Computed values

Q: What does r2SCAN give for Pd8Ge2Si (C2/m)?
A: The formation energy per atom is -0.50 eV per atom.

Task: estimate the r2SCAN result for ScPd2InGa2 (P-3m1).
Answer: formation energy per atom -0.64 eV per atom